- Cu (Fm-3m), I at an interstitial site (I_i), most stable site, I takes a site of Cu and pushes that atom out, I next to 13 Cu, host Cu displaced off the lattice sites: r2SCAN shortest I-Cu distance 2.68 Å, distance of I from the nearest ideal Cu site (a vacated one) 0.04 Å